SrMg4Au [Pmma] was studied in r²SCAN, where its net magnetic moment μ equals 0.0 Bohr magnetons per atom. SrCaPb [Pnma] was studied in r²SCAN, where its net magnetic moment μ equals 0.0 Bohr magnetons per atom. Ga3SiCN3 [Pm] was studied in r²SCAN, where its net magnetic moment μ equals 0.0 Bohr magnetons per atom. Within HSE, CdZnGe2P4 [I-4, tetragonal] is found to have a net magnetic moment μ of 0.0 Bohr magnetons per atom. B2 TiRu was studied in r²SCAN, where its net magnetic moment μ equals 0.0 Bohr magnetons per atom. Within r2SCAN+rVV10, mitscherlichite (K2CuCl4·2H2O) is found to have a net magnetic moment μ of 0.1 Bohr magnetons per atom. Within r2SCAN+rVV10, TmTe5 [Cmcm, orthorhombic] (remark: 4f moments left out) is found to have a net magnetic moment μ of 0.0 Bohr magnetons per atom. Sc5CS4 [I4/m, tetragonal] was studied in r²SCAN, where its net magnetic moment μ equals 0.0 Bohr magnetons per atom. Within r2SCAN+U, HoAlO3 [Pnma, orthorhombic] (remark: 4f moments left out) is found to have a net magnetic moment μ of 0.0 Bohr magnetons per atom. Nb2Pt3 [I4/mmm, tetragonal] was studied in r²SCAN, where its net magnetic moment μ equals 0.0 Bohr magnetons per atom. Within r2SCAN+rVV10, Rb3HTe [Pm-3m] is found to have a net magnetic moment μ of 0.0 Bohr magnetons per atom. Mn3GeO6 [R3] was studied in r²SCAN (remark: the magnetic order is undecided), where its net magnetic moment μ equals 0.0 Bohr magnetons per atom. cubic Laves phase HfMo2 was studied in r²SCAN, where its net magnetic moment μ equals 0.0 Bohr magnetons per atom. Ag2PdO2 [Immm, orthorhombic] was studied in r2SCAN+rVV10, where its net magnetic moment μ equals 0.0 Bohr magnetons per atom. Within r2SCAN+rVV10, Hg2CdTe2S [Cmc21, orthorhombic] is found to have a net magnetic moment μ of 0.0 Bohr magnetons per atom. spinel MnCr2S4 [Fd-3m, cubic] was studied in r²SCAN, where its net magnetic moment μ equals 0.9 Bohr magnetons per atom. In the lab, it shows a saturation moment per atom of 0.181 μB (spinel, 4.2 K, at 10 kOe). Within r2SCAN+U, SrV3O9 [C2221, orthorhombic] (remark: the magnetic order is undecided) is found to have a net magnetic moment μ of 0.1 Bohr magnetons per atom. Li2TeS3 [P21/c, monoclinic] was studied in r2SCAN+rVV10, where its net magnetic moment μ equals 0.0 Bohr magnetons per atom. Within r2SCAN+rVV10, HgGeS [P21/m, monoclinic] is found to have a net magnetic moment μ of 0.0 Bohr magnetons per atom. β-As2Te3 [R-3m, rhombohedral] was studied in r2SCAN+rVV10, where its net magnetic moment μ equals 0.0 Bohr magnetons per atom. NbAu [Pmmn, orthorhombic] was studied in r²SCAN, where its net magnetic moment μ equals 0.0 Bohr magnetons per atom. suzukiite (BaVSi2O7) was studied in r2SCAN+U, where its net magnetic moment μ equals 0.0 Bohr magnetons per atom. Li2VF6 [P42/mnm, tetragonal] was studied in HSE, where its net magnetic moment μ equals 0.1 Bohr magnetons per atom. Within r²SCAN, Zn2Si2AsP3 [C2] is found to have a net magnetic moment μ of 0.0 Bohr magnetons per atom.